First-principles data

The (010) surface of Ba6O5F (C2/m) (11.6 Å film) was studied in SevenNet-0 (machine-learned potential), where its specific surface energy equals 0.62 J/m2.
Within DFT (PBEsol), the (110) face of RhAsS (#198) (8.1 Å slab) is found to have an ionization energy of 4.53 eV.
A Ga-for-Si substitution (3-fold site) in RuCa₂Si₂ (#12) (substitution level 1/12) was studied in r2SCAN meta-GGA, where its DOS within ~0.4 eV of E_F equals 0.499 states/eV per atom.
A neutral Y-on-Sc antisite (site 3 of 4) in YSc2GaN4 (R3m) (48-atom cell) was studied in r2SCAN+D3(BJ), where its calculated largest eigenvalue gap in the neighborhood of the Fermi level equals 0.686 eV and its calculated HOMO-LUMO gap equals 0.686 eV.
Within r2SCAN meta-GGA, the (001) surface of ScVSb (Pnma) (12.6 Å film) is found to have a specific surface energy of 1.64 J/m2.
A F-for-N substitution in InZr₂N (#194) (substitution level 1/8) was studied in r2SCAN meta-GGA, where its DOS within ~0.4 eV of E_F equals 0.425 states/eV per atom.
ordered Hf₀.₅Ti₀.₅NiCuIn (#115) was studied in r2SCAN meta-GGA, where its lattice constant a equals 4.387 Å and its unit-cell edge length c equals 6.216 Å.
InHfSc₂ (#123) was studied in HSE06 hybrid DFT, where its calculated electronic band gap equals 0.00 eV.
Within DFT (PBEsol), ordered Al₁.₅Ga₀.₅Se₂Te₀.₅S₀.₅ (#6) (remark: doubtful) is found to have a hole effective mass (harmonic mean over directions) of 1.406 m₀.
Ga substituting for Al in NaAlI4 (I-4) (1 in 8) was studied in HSE06 hybrid DFT, where its calculated largest eigenvalue gap in the neighborhood of the Fermi level equals 4.247 eV and its calculated HOMO-LUMO gap equals 4.247 eV.
Al₄OsFe (#26) was studied in DFT (PBEsol), where its formation enthalpy equals -0.36 eV atom⁻¹.
K2TeI2Br2 (Fmmm) was studied in r2SCAN meta-GGA, where its formation enthalpy equals -1.27 eV atom⁻¹.
A neutral Y vacancy in Mg3Y3PdGa2 (P31m) (27-atom cell) was studied in r2SCAN meta-GGA, where its mean radial shift ⟨Δr⟩ of the defect's first neighbours (negative if inward) equals -0.025 Å and its largest displacement magnitude among host-lattice atoms equals 0.242 Å.
Within PBEsol+U+SOC, Ba5Cr5O14 (P-3m1) (remark: not the ground state) is found to have a calculated largest eigenvalue gap in the neighborhood of the Fermi level of 0.666 eV and a calculated HOMO-LUMO gap of 0.332 eV.
Within r2SCAN+SOC, the (11-20) face of In₂TaTi₃C₂ (#156) (7.8 Å slab) (remark: doubtful: it includes the strain energy of another functional's geometry) is found to have a specific surface energy of 2.38 J/m2.
Cs₂N₃Br (#127) was studied in DFT (PBEsol), where its formation enthalpy equals -0.81 eV atom⁻¹.
Within r2SCAN+D4, the (11-20) face of ordered Mg₀.₄Cd₀.₆S₀.₆Se₀.₄ (#160) (8.3 Å slab) is found to have a conduction band minimum below the vacuum level of 3.81 eV.
Within r2SCAN meta-GGA, Br substituting for S in ReSSe (I-4m2) (1 in 8) is found to have a total spin moment per cell of 1 Bohr magnetons and a largest local spin magnetic moment μ_spin of 0.306 Bohr magnetons.
Within DFT-LDA, the (0001) surface of Co4Cu (R-3m) (10.1 Å film) is found to have a net spin moment of 1.29 μB/atom.
Y₂La₃Mg (#123) was studied in DFT (PBEsol), where its incompressibility equals 34 GPa.
As measured, undoped In0.5Ga0.25Al0.25P (alloy, F-43m) has a band gap of 2.25 eV (disordered alloy, at direct-indirect crossover composition). A neutral P vacancy (site 3 of 8) in ordered In₀.₅Ga₀.₂₅Al₀.₂₅P (#6) (32 atoms per supercell) was studied in HSE06 hybrid DFT, where its calculated largest eigenvalue gap in the neighborhood of the Fermi level equals 0.759 eV and its calculated HOMO-LUMO gap equals 0.000 eV.
Neutral Nb on the Ge site in CrSi2-type NbGe₂ (27 atoms per supercell) was studied in r2SCAN meta-GGA, where its mean radial shift ⟨Δr⟩ of the defect's first neighbours (negative if inward) equals 0.018 Å and its largest displacement magnitude among host-lattice atoms equals 0.112 Å.
Within r2SCAN meta-GGA, the (100) face of CoNb₈ (#139) (4.8 Å slab) (remark: doubtful) is found to have a work function of 3.68 eV.
Within r2SCAN meta-GGA, the (110) face of AlCo₈ (#139) (10.5 Å slab) is found to have a net spin moment of 1.56 μB/atom.